| formula | symmetry | system | functional | remark | result |
|---|---|---|---|---|---|
| HfS2 (P-3m1) with Br on 5.56% of the S sites (1.7×10²¹ cm⁻³) | - | bulk layered crystal, periodic array of neutral dopants, at the undoped r2SCAN+rVV10 lattice, no spin-orbit coupling | LAK on r2SCAN+rVV10 geometries | the same calculation in HSE06 missed its lab check | calculated ΔEg on doping (host-like band edges) 0.101 eV |
| OH-terminated SiO₂(101) (α-cristobalite, single silanols, 4.9 OH nm⁻²) | - | etch step (*CH2)SiF(CH3)2 + H2O(g) → *CH3 + SiF(CH3)2(OH)(g) (H2O breaking the last Si-C back bond), simulation box with 1.63 nm² in-plane area | rev-vdW-DF2//r2SCAN+rVV10 | r2SCAN+rVV10 missed its lab check on barriers | ΔE‡ relative to the adsorbed reactants 2.09 eV; energy of the transition state with respect to the infinitely separated reactants 1.51 eV; reverse barrier height measured from the adsorbed product state 2.70 eV |
| a shorted capacitor of polar (Pca21) Hf0.5Zr0.5O2 (001) between W(110) electrodes | - | 8 cation planes thick, ordered alloy, bcc W strained to fit the film, abrupt single-domain model, polarization counted from cubic fluorite, with Nb in place of all the outermost cations and 1/2 O added for each outermost cation at its top interface, polarized toward the top interface | PBEsol on r2SCAN+rVV10 geometries | not checked against measurements | shift in the top-electrode electron injection barrier, referenced to the stoichiometric interface -0.36 eV |
| In-Ga-Zn oxide (amorphous, 2:1:3 metal atomic ratio) | - | Zn atom (bonded to 4 O at 1.90 to 2.02 Å) (the higher in coupling of 2 such), defect-free, melt-quenched sample 3 | LAK on r2SCAN geometries | such values missed their lab check; a learned potential made the glass | zinc-67 quadrupolar coupling C_Q 14.7 MHz |
| initial complex formed between Ta(CH₃)₃Cl₂ and CH₃CH₂OH in the gas phase before protolytic cleavage to Ta(CH₃CH₂O)(CH₃)₂Cl₂ and CH₄ | - | spin multiplicity 1 | ωB97M-V//ωB97X-D3(BJ) | not checked against measurements | H(298 K) − ΣH(free reactants, 298 K) -37.8 kJ/mol |
| 0.25 ML O(fcc)/Ir(111)-(2×2) | - | C atom (bonded to 3 H and C; one of 3 alike) of intact adsorbed tBuOH, coverage 0.98 × 10¹⁴ cm⁻² | r2SCAN ΔSCF on r2SCAN+rVV10 geometries | not checked against measurements; the hole is probably overscreened in this small cell | core-level C 1s binding-energy shift (relative to C bonded to 3 H and C in gaseous tBuOH, after adding the adsorbate-free surface's work function) -0.36 eV; final-state (screening) part of the C 1s shift (relative to C bonded to 3 H and C in gaseous tBuOH, after adding the adsorbate-free surface's work function) -1.58 eV |
| hydroxylated m-HfO₂ (001) bearing 7.6 bridge-bonded OH groups per nm² | - | recoil ejection of H from the surface, 6.641 eV H recoil perpendicular to and away from the surface, outermost site, 1 H–O surface bond, cell area 1.06 nm², 0 K, one run | r2SCAN molecular dynamics | - | E⊥(H) at t = 1.57 fs 4.94 eV; E⊥(H) at t = 3.53 fs 2.33 eV; E⊥(H) at t = 6.69 fs 0.72 eV; E⊥(H) at t = 11.82 fs 0.42 eV; E⊥(H) at t = 17.66 fs 0.39 eV |
| α-Al₂O₃(0001) hydroxylated to 15.3 bridging OH/nm² | - | reaction O-H* + SiMeCl3 → O-SiMeCl2* + HCl (first ligand exchange), simulation box cross-sectional area: 1.37 nm2 | HSE06-D3(BJ)//r2SCAN+rVV10 | not checked against measurements | energy of adsorption of the unreacted species (exothermic taken as negative) -0.63 eV; E(separated products) − E(separated reactants) -0.46 eV; net energy change from isolated reactants to isolated products at the most favorable site examined -0.55 eV |
| RuAl | Pm-3m | Sc on Ru's site | r²SCAN | not checked against measurements | dissolution energy of Sc with elemental bulk Sc and Ru as reference states 0.24 eV |
| a free-standing (001) film of 2 cation layers cut from antipolar orthorhombic (Pbca) Hf0.5Zr0.5O2 | - | indexed on a 10.0 × 5.2 × 5.1 Å cell, Hf and Zr in alternate planes, bare | one-shot HSE06 on r2SCAN+rVV10 orbitals and geometries | not checked against measurements; the film left that phase as it relaxed, and what it became depends on the search | slab energy in excess of the bulk crystal divided by the total area of both surfaces 1.079 J m-2; E − E(bulk monoclinic P21/c) 938.8 meV per cation |
| the reaction Rh(Me-amd)(CO)2* + O* → Rh(CO)2* + CH3NC(CH3)(O)NCH3* on Rh(111) precovered with 10.2 O per nm² | - | 1.57 nm² cell, Me-amd: N,N'-dimethylacetamidinate | harmonic transition-state theory on rev-vdW-DF2 | this method missed its lab check on clean surfaces' barriers; the barrier may be too high, as the path starts above the reactants' lowest state; DFT didn't follow the whole path; may be too fast, as any rise to the separated fragments isn't counted | lg(kf/s⁻¹) at 200 °C, site-normalised, unit coverages -35.5; lg(kf/s⁻¹) at 300 °C, site-normalised, unit coverages -26.9; lg(kf/s⁻¹) at 400 °C, site-normalised, unit coverages -21.0 |
| m-HfO₂ (1̄11) slab in vacuum (P21/c, 6 cation layers) | - | 2×1 cell, bare, 2 Y on Hf sites and 1 O vacancy per 87 Å² cell, dopants in the middle layers | one-shot HSE06 on r2SCAN+rVV10 orbitals and geometries | not checked against measurements; the k-mesh can miss a band edge | higher of the two faces' vacuum levels minus the valence band edge energy 7.61 eV; ionization energy of the surface with the lower vacuum level 7.39 eV; depth of the conduction band minimum below the higher of the two surface vacuum levels 2.57 eV; electron affinity of the surface with the lower vacuum level 2.35 eV; calculated band gap (counting any surface states) 5.0 eV |
| Cl_S-doped cubic ZnS (F-43m) at 3.12% S-site occupancy (8.0×10^20 cm^-3) | - | non-SOC calculation, ordered array of neutral impurities, host at its undoped r2SCAN lattice constants | r²SCAN | not checked against measurements | dopant-induced VB edge shift (host-core reference) -0.061 eV; unfolded spectral weight of the valence band maximum 97 %; chlorine character of the valence band edge 0.7 %; EC(doped) − EC(undoped) with the host cores aligned -0.091 eV; CBM spectral weight 99 %; proportion of the CBM wavefunction residing on Cl 1.6 % |
| Zn substituting for Al at the Σ3 (112)[1-10] symmetric tilt grain boundary in CsCl-type IrAl | - | one solute atom per 0.88 nm² | r²SCAN | not checked against measurements | Rice-Wang embrittlement energy per solute atom, signed negative for embrittlers and positive for cohesion enhancers, solute at its lowest-energy site on either fracture surface 0.25 eV; W_sep(segregated) − W_sep(clean), solute at the lowest-energy site on either fracture surface 0.05 J m-2; ΔE_seg,surf vs substitutional site in bulk IrAl, most stable site on either fracture surface, negative if bound 0.21 eV |
| cubic C | Fd3̄m, cubic | oxygen replacing carbon at the Shockley partial of 30° character, Burgers vector 1/6⟨112⟩, line along ⟨110⟩, glide plane (111), core structure: glide set, with its core atoms paired along the line, one defect per 10.1 Å of line | r²SCAN | not checked against measurements | +1/0 charge-state transition energy at the dislocation core, referenced to the bulk valence band edge 1.24 eV; 0/-1 charge-state transition energy at the dislocation core, referenced to the bulk valence band edge 2.93 eV; ε(+1/0) − E_VBM in the bulk 1.48 eV; ε(0/-1) − E_VBM in the bulk 3.55 eV |
| clean, 2×1-reconstructed (001) face of silicon | - | band of the antisymmetric deformation of GeH3 bonded to Si (2 modes per cell) at the reacting site after the step GeH4(g) → GeH3* + H* (at the two atoms of one dimer (bare Si and bare Sn)), computational cell 2.4 nm² in area | r2SCAN+rVV10 | the product may have lower forms | harmonic frequency ω of the band's lowest-frequency mode 873 cm^-1; harmonic wave number of the uppermost mode in the band 878 cm^-1 |
| clean InP (111)A substrate with the (2×2) surface structure | - | reaction H2S(g) → SH* + H* (dissociative adsorption; SH goes to the In atom and H to the P atom) at two bonded surface atoms (bare In and bare P), slab model with a 1.80 nm² lateral cell | r2SCAN+rVV10 | this method missed its lab check on barriers | forward reaction barrier from the adsorbed state 0.44 eV; ETS − E(separated reactants) -0.01 eV; reverse activation barrier Ea(rev) 1.01 eV |
| cubic Ta | Im3̄m, cubic | random substitution of tantalum by ruthenium, N_defects/N_sites = 3.0/100 | PBEsol | - | RMS atomic displacement from lattice sites 0.03 Å; maximum principal strain relative to the perfect crystal at equal volume, in any cell, ±2 percentage points 0.3 % |
| cubic ZnS | - | germanium atom occupying a zinc lattice site, net magnetization 1 μB (q = +1), 0 μB (q = 0) | HSE06 + one-dimensional multiphonon theory | from an extrapolated curve; other routes probably dominate; such values missed their lab check badly, and real capture can be far faster | direct MPE electron capture cross section at 300 K (initial charge +1) 7.2e-18 cm²; direct MPE electron capture cross section at 150 K (initial charge +1) 4.2e-19 cm²; direct MPE electron capture cross section at 450 K (initial charge +1) 6.1e-17 cm²; electron trapping coefficient at 300 K via direct multiphonon emission, trap charge state +1 prior to capture 1.9e-10 cm³/s; Ea of the electron capture cross section around 300 K, defect initially in charge state +1 0.13 eV |
| a-GaZnO (Ga:Zn = 1:5) | - | Zn atom (bonded to 5 O at 2.01 to 2.18 Å), defect-free, melt-quenched sample 4 | LAK on r2SCAN geometries | such values missed their lab check; a learned potential made the glass | zinc-67 quadrupolar coupling C_Q 14.8 MHz |
| pristine GaN(101̄0) | - | C atom (in C2H5Al; bonded to 2 H, C and Al) of reacted AlEt3 (split into C2H5Al (on Ga and N) and 2 × C2H5 (on Ga)), coverage 1.01 × 10¹⁴ cm⁻² | HSE06 ΔSCF on r2SCAN+rVV10 geometries | its lab check passed, but had no case like this; other products may be lower | BE(C 1s) relative to E_vac of the surface prior to adsorption (single-line experimental calibration) 289.29 eV |
| pristine hexagonal La₂O₃(0001) | - | Cl atom (bonded to 3 La of the surface) of reacted SiMe3Cl (split into C3H9Si (on O) and Cl (on La)), coverage 0.83 × 10¹⁴ cm⁻² | r2SCAN ΔSCF on r2SCAN+rVV10 geometries | its lab check passed, but had no case like this; other products may be lower; a little less sure, as it converged slowly | BE(Cl 2p3/2) relative to E_vac of the surface prior to adsorption (single-line experimental calibration) 202.37 eV |
| tetragonal Ta₄N₃ | I4/mmm, tetragonal | - | PBEsol on rescaled r2SCAN geometries | - | formation energy from the elements -1.1 eV atom⁻¹ |
| Ge(100)-2×1 with the dangling bond of every dimer atom saturated by one H | - | etch step (*Ge)2(*GeH)Ge• + NF3(g) → (*Ge)2(*GeH)GeF + NF2(g) (the dangling bond taking F from NF3), simulation box with 1.28 nm² in-plane area | r2SCAN+rVV10 | - | ΔZPE‡ (relative to the adsorbed state) -0.05 eV; ΔZPE (separated reactants → TS) -0.04 eV; zero-point contribution to the adsorption energy of the reactant 0.01 eV; ZPVE term in ΔEr (sep. reactants → sep. products) -0.05 eV |